With DD-PBE0 on HSE06 geometries, we obtain for P on C's site next to Ti on Si's site in 4H-SiC (P63mc) (4H polytype, charge 0, spin 1/2, on the quasi-cubic site of C and the quasi-cubic site of Si, about Cs symmetry, nucleus: C with 4 Si at 1.87 to 1.89 Å, 4.04 Å from the atom with the most spin, mean of 2 alike) (remark: not fully relaxed) an isotropic ¹³C hyperfine coupling a of 17.8 MHz, an axial ¹³C hyperfine coupling b (A∥ = a + 2b) of 1.01 MHz and a net spin on the atom (in its Voronoi cell) of 0.011 electrons.

Calculations on the Fe_C defect in cubic diamond (carbon) (charge +1, spin 1/2, about D2d symmetry, nucleus: C with 3 C at 1.51 Å and 1 Fe at 1.75 Å, 1.75 Å from the atom with the most spin, mean of 4 alike) with r²SCAN on HSE06 geometries (remark: in a test radical the isotropic part was over 25% off the all-electron value) yield an isotropic ¹³C hyperfine coupling a of -20.2 MHz and an axial ¹³C hyperfine coupling b (A∥ = a + 2b) of -1.79 MHz.